LDA gives ZnO (wurtzite, P6_3mc) (biaxially strained (-3%) (0001) film, monodomain state) (remark: not checked against measurements; may be wrong, to judge by measurements) a piezoelectric charge constant d33,f of a clamped film, perpendicular to the film plane of 3.31 pm/V.